Simulation summary

When Co8TaSe18 (space group R-3m) is calculated with r2SCAN+rVV10, the magnetization M is 0.00 μB/atom.
We ran r2SCAN+D4 on the (001) facet of SbO2(OH) (space group P-1) and found that its surface formation energy is 0.29 J m⁻².